formula	symmetry	method	result
La$_{2}$Ag$_{3}$Ga	Pmm2	DFT (r2SCAN)	average Bader charge of La 1.46 e; average Bader charge of Ag -0.76 e; average Bader charge of Ga -0.63 e
KSb(CO$_{3}$)$_{2}$	C2/c	DFT (r2SCAN)	average Bader charge of K 0.90 e; average Bader charge of Sb 2.07 e; average Bader charge of C 2.32 e; average Bader charge of O -1.27 e
SrPt(PO4)2	C2/m	DFT (r2SCAN)	average Bader charge of Sr 1.73 e; average Bader charge of Pt 1.83 e; average Bader charge of P 3.86 e; average Bader charge of O -1.41 e
Cs2LiSbBr6	Fm-3m	r²SCAN+rVV10	average Bader charge of Cs 0.86 e; average Bader charge of Li 0.91 e; average Bader charge of Sb 1.46 e; average Bader charge of Br -0.68 e
FrAmW2O8	P-1	r²SCAN+U	average Bader charge of Fr 0.91 e; average Bader charge of Am 2.24 e; average Bader charge of W 3.13 e; average Bader charge of O -1.17 e
As$_{2}$Se$_{2}$S	R3m	r²SCAN+rVV10	average Bader charge of As 0.70 e; average Bader charge of Se -0.42 e; average Bader charge of S -0.56 e
CeSBr3	C2/m	r²SCAN+U	average Bader charge of Ce 2.04 e; average Bader charge of S -0.25 e; average Bader charge of Br -0.60 e
Hf$_{2}$PdAl	P4/nmm	DFT (r2SCAN)	average Bader charge of Hf 0.69 e; average Bader charge of Pd -1.48 e; average Bader charge of Al 0.11 e
Rb2LiGaSb2	Ibam	r²SCAN+rVV10	average Bader charge of Rb 0.72 e; average Bader charge of Li 0.87 e; average Bader charge of Ga 0.31 e; average Bader charge of Sb -1.31 e
BaMo2O5(SeO3)2	Cmc21	DFT (r2SCAN)	average Bader charge of Ba 1.73 e; average Bader charge of Mo 2.82 e; average Bader charge of Se 2.12 e; average Bader charge of O -1.06 e
LaMnAlGe2	I-4m2	DFT (r2SCAN)	average Bader charge of La 1.42 e; average Bader charge of Mn 0.40 e; average Bader charge of Al 1.47 e; average Bader charge of Ge -1.65 e
KLuBeF$_{6}$	P2$_{1}$/m	DFT (r2SCAN)	average Bader charge of K 0.91 e; average Bader charge of Lu 2.39 e; average Bader charge of Be 1.78 e; average Bader charge of F -0.85 e
Pd7P2Te	I4/mmm	DFT (r2SCAN)	average Bader charge of Pd -0.04 e; average Bader charge of P 0.04 e; average Bader charge of Te 0.18 e
YScAg	I4mm	DFT (r2SCAN)	average Bader charge of Y 1.01 e; average Bader charge of Sc 0.95 e; average Bader charge of Ag -1.78 e
Ag$_{3}$Zn$_{2}$In$_{2}$	P-1	DFT (r2SCAN)	average Bader charge of Ag -0.24 e; average Bader charge of Zn 0.09 e; average Bader charge of In 0.27 e
Ca$_{2}$YAu$_{3}$	Cmmm	DFT (r2SCAN)	average Bader charge of Ca 1.39 e; average Bader charge of Y 1.73 e; average Bader charge of Au -1.50 e